First-principles data

detailed balance with unit sticking on RPBE//rev-vdW-DF2 run on Al(CH3)Br2/Mo(111) adsorption system (remark: the same calculation in rev-vdW-DF2 missed its lab check on binding energies) finished: desorption rate constant at 200 °C, log10(k/s⁻¹) = -8.8, desorption rate constant at 300 °C, log10(k/s⁻¹) = -4.2, desorption rate constant at 400 °C, log10(k/s⁻¹) = -1.0